Simulation summary

According to HSE06 on r²SCAN+rVV10 geometries, non-polar orthorhombic (Pbcn) Hf0.5Zr0.5O2 with Sr on 6.25% of the cation sites and Ta on 12.5% of the cation sites (stress-free, one quasi-random Hf13Zr13Ta4Sr2O64 cell) (remark: not checked against measurements) has a calculated energy gap (counting any defect levels) of 5.34 eV.
According to LAK on r²SCAN geometries, a Ga atom (bonded to 5 O; 3.72 Å from the defect) at an O vacancy holding one H (charge -1; as H on metal; the missing O was bonded to 2 Ga and 1 Zn; nearest metals Ga at 1.4 Å, Ga at 2.1 Å, Zn at 2.6 Å, Ga at 2.9 Å and Ga at 3.1 Å) in amorphous In-Ga-Zn oxide (In:Ga:Zn = 1:2:1) (remark: such values missed their lab check; a learned potential made the glass; it may ionize in a larger cell; metals trap two of the electrons, and in HSE06 such forms are almost never as stable as charge +1; the sign means little, as η is near 1) has a ⁷¹Ga C_Q of -8.5 MHz.
According to HSE06 on r²SCAN geometries, an O atom (bonded to 1 Ga and 2 Zn; 2.56 Å from the defect) at an O vacancy holding one H (charge -1; as H on metal; the missing O was bonded to 2 Ga and 1 Zn; nearest metals Ga at 1.7 Å, Zn at 1.9 Å, Ga at 2.5 Å, Zn at 3.2 Å and Ga at 3.3 Å) in amorphous In-Ga-Zn oxide (In:Ga:Zn = 1:3:6) (remark: such values missed their lab check; a learned potential made the glass; it may ionize in a larger cell; metals trap two of the electrons, and in HSE06 such forms are almost never as stable as charge +1; the sign means little, as η is near 1) has an electric quadrupole coupling constant C_Q of the O-17 nucleus of -3.31 MHz.
At the r²SCAN+rVV10 level, the reaction Si2H6(g) → Si2H5* + H* (dissociative adsorption) at two top atoms that face each other across a trough (bare Si and bare Si) on H-covered Si(110) surface, apart from the reacting sites (surface cell area 1.25 nm²) shows a TS distance between the two Si atoms that become bonded of 3.11 Å, a d(H–Si) at the TS (bond formed) of 2.13 Å, a d(Si–H) at the TS (bond cleaved) of 1.58 Å and a lower bound on ν_imag at the transition state of 426 cm^-1.
According to DFT (r2SCAN), an In atom (with a share of the trapped electrons; neighbours O at 2.22, 2.23, 2.23 and 2.33 Å; nearest metal In at 3.33 Å; 3.0 Å from the defect) at interstitial H (charge -1; as a hydroxyl; nearest metals In at 2.5 Å, In at 2.6 Å, In at 2.8 Å, In at 2.9 Å and In at 3.0 Å) in amorphous In2O3 (remark: a learned potential made the glass; it may ionize in a larger cell; metals trap two of the electrons, and in HSE06 such forms are almost never as stable as charge +1; includes a lasting rearrangement of the glass) has a number of s electrons gained within the atom's sphere on introducing the defect of 0.16.
At the PBEsol at r²SCAN's lattice level, Sr_Zr-Si_Zr in monoclinic ZrO2 (P21/c) (charge -2, C1 symmetry, local vibrational mode: the 3rd highest of 3, mainly a stretch of O-Si) (remark: its lab check passed, but had no case like this; the structure may be metastable in r2SCAN) shows an ω_harm of 835 cm^-1.
At the r²SCAN with HSE06 band edges level, Mn_Ge in rutile GeO2 (P42/mnm) (remark: a further charge may be stable; this method missed its lab check) shows a highest thermodynamically stable charge state of 0.00 e and a lowest stable charge state of -1 e.
At the r²SCAN on HSE06 geometries level, Ga on Al's site next to Mg on Al's site in wurtzite AlN (P63mc) (charge 0, spin 1/2, about Cs symmetry, nucleus: N with 2 Al at 1.90 Å, 1 Ga at 1.96 Å and 1 Mg at 2.24 Å, with the most spin) (remark: in a test radical the isotropic part was over 25% off the all-electron value) shows a ¹⁴N isotropic hyperfine coupling constant of 31.9 MHz and an axial part b of the ¹⁴N hyperfine interaction (A∥ = a_iso + 2b) of 26.7 MHz.
At the DFT (r2SCAN) level, Ag (Fm-3m) ((111)[-1-12] shear loading, all other σij = 0) (remark: not checked against measurements; approximate; only a few wavevectors were tested) shows an ideal strength (true stress, limited by elastic instability) of 3.22 GPa and a γ_eng at first instability of 12.8 %.
According to hybrid DFT (HSE06), H_i-F_O in ferroelectric orthorhombic HfO2 (charge -1, spin 1/2, on the O site with 3 Hf at a mean 2.10 Å, about C1 symmetry, nucleus: F with 1 H at 2.09 Å and 4 Hf at 2.09 to 2.67 Å, part of the defect, 2.54 Å from the atom with the most spin) (remark: this charge is never the stable one; the electron may be partly the host's own; in a test radical the isotropic part was over 25% off the all-electron value) has a smallest-magnitude ¹⁹F HFC tensor principal component of 40.5 MHz, an intermediate-magnitude principal value of the ¹⁹F hyperfine tensor of 42.0 MHz, a ¹⁹F principal hyperfine coupling constant (largest in magnitude) of 106 MHz and a core-polarization contribution to the isotropic ¹⁹F hyperfine constant of -10.7 MHz.
At the r²SCAN-D4//ωB97X-D3(BJ) level, the gas-phase ion-pair formation e⁻ + PH(NEt2)2 → P(NEt2)2⁺ + H⁻ + e⁻ (remark: not checked against measurements) shows a reaction threshold energy from thermochemistry at 0 K of 7.64 eV.
At the hybrid DFT (HSE06) level, C_O-C_Al in sapphire (Al2O3) (charge 0, spin 1/2, about C1 symmetry, nucleus: O with 4 Al at 1.83 to 2.00 Å, 2.6 Å from the atom with the most spin) shows a site-projected net spin of p character (PAW sphere) of 0.043 electrons.
At the DFT (r2SCAN) level, an O atom (bonded to 2 In and 2 Zn; 3.73 Å from the defect) at interstitial H (charge -1; as a hydroxyl; nearest metals Zn at 2.5 Å, Zn at 2.5 Å, Zn at 2.6 Å, Zn at 2.7 Å and In at 2.9 Å) in In-Zn-O in the amorphous phase (In:Zn at. ratio 1:5) (remark: such values missed their lab check; a learned potential made the glass; it may ionize in a larger cell; metals trap two of the electrons, and in HSE06 such forms are almost never as stable as charge +1; includes a lasting rearrangement of the glass) shows an electric quadrupole coupling constant C_Q of the O-17 nucleus of 2.12 MHz and an EFG asymmetry parameter η of 0.37.
According to r²SCAN-D4//ωB97X-D3(BJ), the gas-phase dissociative ionization e⁻ + MoF5(hmds) → MoF5 + hmds⁺ (rearranged) + 2 e⁻ (hmds: bis(trimethylsilyl)amido) (remark: not checked against measurements) has a reaction threshold energy from thermochemistry at 0 K of 8.45 eV.
At the r²SCAN ΔSCF on r²SCAN+rVV10 geometries level, a surface W atom (bonded to 10 W, and to Br of the adsorbate; level with the adsorbate-free surface's top heavy atom; one of 6 alike) beside reacted Br2 (split into 2 × Br (on W)) on clean W(110) (adsorbed at a surface density of 0.88 × 10¹⁴ per cm²) (remark: its lab check passed, but had no case like this; other products may be lower) shows a W 4f7/2 binding energy (referenced to the Fermi level, calibrated to one measured line) of 31.24 eV, a W 4f7/2 BE shift from the substrate signal of -0.15 eV, an initial-state W 4f7/2 chemical shift referenced to the substrate signal of 0.01 eV and a W 4f7/2 final-state shift vs. the substrate line of -0.16 eV.
At the hybrid DFT (HSE06) level, Vac_Hf-Ti_Hf in zircon-type HfSiO4 (charge -1, spin 1/2, about C1 symmetry, nucleus: Si with 4 O at 1.58 to 1.66 Å, 3.21 Å from the atom with the most spin) (remark: this charge is never the stable one) shows a site spin magnetisation (Voronoi-cell integration) of -0.001 electrons.
According to hybrid DFT (HSE06), interstitial O near the interface of SiO2 on Si0.5Ge0.5(001) strained to Si (1.0 Å into the Si0.5Ge0.5 from interface 2, bonded to 2 Si at charge 0, Fermi level at the VBM of Si0.5Ge0.5, against O2 molecules) (remark: one site in one model; not converged with the cell's size; not checked against measurements) has an E_form(q = 0) of -3.74 eV.
According to r²SCAN+rVV10 with HSE06 band edges, C_Hf in 1T-HfS2 (dopant-favourable growth limit, (Δμ_C, Δμ_Hf) = (0, -5.1) eV with respect to the elements) (remark: not checked against measurements) has a defect formation energy of the +2 charge state for EF at the valence band edge of 2.97 eV, a defect formation energy of the +1 charge state for EF at the valence band edge of 3.81 eV, a defect formation energy of the 0 charge state for EF at the valence band edge of 3.49 eV, a defect formation energy of the -1 charge state for EF at the valence band edge of 5.05 eV, a defect formation energy of the -2 charge state for EF at the valence band edge of 6.55 eV and a midgap formation energy of 3.49 eV.
At the optB88-vdW on rev-vdW-DF2 geometries level, an ordered monolayer of the phosphonic acid C7H9O3P (R-PO(OH)2 → RPO3H* + ½ H2, R = benzyl) on clean Ru(0001) (3.17 molecules per square nanometre, with 1 in the computational cell) (remark: this kind of calculation missed its lab check; such changes were mostly too negative; noisy by about 0.05 eV) shows a work function shift relative to the uncoated surface of -1.93 eV.
At the DFT (r2SCAN) level, an O atom (bonded to 2 Ga and 1 Zn at 1.80 to 1.95 Å) in Ga-Zn-O in the amorphous phase (Ga:Zn at. ratio 1:1) (undefected host, quenched structure no. 4) (remark: such values missed their lab check; a learned potential made the glass; the sign means little, as η is near 1) shows an electric quadrupole coupling constant C_Q of the O-17 nucleus of 4.66 MHz and an EFG asymmetry parameter η of 0.93.
According to ωB97M-V/SMD//B3LYP-D4, aqueous cleavage of the Ge-O bond in Ge(GeH3)2(OH)-OGeH3 (cluster model of germanium's native oxide) by HF (associative attack at 1 molar etchant, with 3 more water molecules included explicitly) (remark: this method missed its lab check) has a G(reactant complex) − G(separated reactants) at 25 °C of 14.4 kJ mol⁻¹, a free energy of TS1 (Ge–F formation with H transfer) relative to the isolated reactants at 25 °C of 50.2 kJ mol⁻¹, a ΔGIM relative to the sum of the isolated reactants (adduct intermediate, T = 25 °C) of 13.6 kJ mol⁻¹, a ΔG_TS2 relative to the free reactants (Ge-O breaking, T = 25 °C) of 15.0 kJ mol⁻¹ and a G(product complex) − G(separated reactants) at 25 °C of 6.6 kJ mol⁻¹.
At the DFT (LDA) level, parallel-stacked CdI2-type ZnBr2-on-ZrS2 bilayer, AbC AbC (stacking notation starts at the bottom, capitals mark anions, common in-plane lattice imposed on the layers) (remark: not checked against measurements) shows a distance from the top atomic plane of the lower layer to the bottom atomic plane of the upper layer of 2.953 Å, an electrostatic potential of the top vacuum region relative to the bottom one of 133.3 mV, an ω_shear (rigid layers) of 17.7 cm^-1 and a layer-breathing phonon frequency with the layers treated as rigid of 36.1 cm^-1.
According to r²SCAN+rVV10//rev-vdW-DF2, Al(CH3CH(CH2)CH3)F* → AlF* + CH3CH(CH2)CH3* on the Al-terminated Ni2Al3(10-11) surface (remark: this method puts whole depositions too far uphill) has a reaction energy relative to isolated adsorbed species, without coadsorbate interactions of -0.22 eV.
At the RPBE ΔSCF on r²SCAN+rVV10 geometries level, an Al atom (in CH3Al; bonded to C, and to 3 Pt of the surface) of reacted AlMe3 (split into CH3Al (on Pt) and 2 × CH3 (on Pt)) on bare Pt(111) (coverage 0.94 per nm²) (remark: not checked against measurements; other products may be lower) shows a core-level Al 2p3/2 binding-energy shift (relative to Al bonded to 3 C in gaseous AlMe3, after adding the adsorbate-free surface's work function) of -1.31 eV.
According to r²SCAN+rVV10, the band of the Si-O stretch of OH bonded to Hf and Si (one mode per cell) at the reacting site after the step O-H* + HfBr4 → O-HfBr3* + HBr on α-cristobalite SiO2(101) with 4.9 single silanols per nm² (1.6 nm² cell) (remark: such values missed their lab check in r2SCAN+rVV10; the product may have lower forms; less sure, as it couples to atoms that were held) has a harmonic vibrational wavenumber ν̃ of 824 cm^-1 and a harmonic vibrational frequency upon H-to-D isotopic substitution of 808 cm^-1.
At the RPBE ΔSCF on r²SCAN+rVV10 geometries level, a surface Co atom (bonded to 9 Co, and to Cl and Ge of the adsorbate; 0.1 Å above the adsorbate-free surface's top heavy atom; one of 2 alike) beside reacted GeCl4 (split into Ge (on Co) and 4 × Cl (on Co)) on clean Co(0001) (adsorbed at a surface density of 1.19 × 10¹⁴ per cm²) (remark: its lab check passed, but had no case like this; its calibration, in a metal, may not carry over; other products may be lower; about the mean of a spin-split line) shows a Co 2p3/2 binding energy (referenced to the Fermi level, calibrated to one measured line) of 778.10 eV.
According to transition-state theory on r²SCAN+rVV10, an In adatom on Cu(110) (remark: this method missed its lab check on barriers) has a hopping rate per path in the easiest direction at 25 °C of 3.9e+08 s⁻¹, a hopping rate per path in the easiest direction at 100 °C of 2.1e+09 s⁻¹, a hopping rate per path in the easiest direction at 250 °C of 1.4e+10 s⁻¹ and a hopping rate per path in the easiest direction at 400 °C of 3.9e+10 s⁻¹.
At the optB86b-vdW on r²SCAN geometries level, K migration by the vacancy mechanism in Ti2AlN (P63/mmc) (on Al's site, paired with a vacancy of Al) (remark: not checked against measurements; activation energies built on it missed their lab check) shows an Em in the (001) plane of 1.02 eV and an energy of the highest solute–vacancy exchange transition state above the lowest-energy solute–vacancy pair of 1.02 eV.
At the LAK on r²SCAN geometries level, a Zn atom (bonded to 3 O; to 4 O without the defect; 2.40 Å from the defect) at an O vacancy (charge +2; the missing O was bonded to 4 Zn; nearest metals Zn at 2.3 Å, Zn at 2.4 Å, Zn at 2.4 Å, Zn at 3.3 Å and Zn at 3.4 Å) in InGaZnO4 with an amorphous structure (remark: such values missed their lab check; a learned potential made the glass) shows a QCC C_Q for Zn-67 of 57.4 MHz.
According to RPBE on r²SCAN geometries, K on Ta's site in amorphous Cu50Ta50 (mean over sites) (remark: not checked against measurements; a learned potential made the glass; only 2 sites gave a value) has a ΔE_sub, reference: bulk K, bulk Ta of 4.85 eV.
According to HSE06 at r²SCAN's lattice, O_C-B_Si in 4H-SiC (4H host, defect with charge 0 and Cs point-group symmetry) has an average distance between the defect B atom and 3 neighboring C atoms of 1.650 Å and an average distance between the defect O atom and 3 neighboring Si atoms of 1.843 Å.
At the G0W0@ωB97X-D3(BJ)//ωB97X-D3(BJ) level, gaseous Rh(EtCp)(C2H4) (name: (ethylcyclopentadienyl)(ethylene)rhodium) (remark: not checked against measurements) shows an electron binding energy of occupied level 19, numbered downward from the highest with degenerate levels taken together of 22.5 eV, an electron binding energy of occupied level 20, numbered downward from the highest with degenerate levels taken together of 23.3 eV, an electron binding energy of occupied level 21, numbered downward from the highest with degenerate levels taken together of 24.7 eV and an electron binding energy of occupied level 22, numbered downward from the highest with degenerate levels taken together of 27.0 eV.